cubic La₂CaO₄ (No. 227), neutral V(O), 28-atom cell, from the pure elements | HSE06 (remark: doubtful: it includes the strain energy of another functional's geometry) | energy of formation 6.53 eV
CuInTe2 (I-42d), Si substituting for Cu, 1 in 8 | HSE06 (remark: doubtful: it includes the strain energy of another functional's geometry) | energy of substitution 3.46 eV